Simulation summary

When the Cr_Zr defect in orthorhombic-I ZrO2 (Pbca, no. 61) is calculated with r2SCAN with HSE06 band edges, the 300 K emission peak width (FWHM) for capture of a CBM electron by the 0 charge state is 0.69 eV.
When Zr_i diffusion in Si (+1 charge state, unpaired electrons: 3) is calculated with RPA+ on r2SCAN's orbitals (remark: If the spin changes on the way, to 1 unpaired electrons, the barrier in r2SCAN could be as low as 2.15 eV; If the spin changes on the way, to 1 unpaired electrons, the barrier in HSE06 could be as low as 2.20 eV; r2SCAN's gap at that k-point is only 0.46 eV in one structure, and the RPA is unsure at small gaps), the energy barrier for migration in three dimensions is 2.62 eV.
When a thiospinel MgCr2S4(100) slab (top layer a half-occupied layer of Mg, then 2 S, from the bulk band edges) is calculated with hybrid DFT (HSE06), the ionization potential is 6.46 eV.
We ran hybrid DFT (HSE06) on the (Ge_Al + Mg_Al) complex in AlN and found that its (1+/0) defect level above the top of the valence band is 0.21 eV, its (1+/0) defect level below the bottom of the conduction band is 5.38 eV, its (0/2-) defect level above the top of the valence band is 5.20 eV and its (0/2-) defect level below the bottom of the conduction band is 0.40 eV.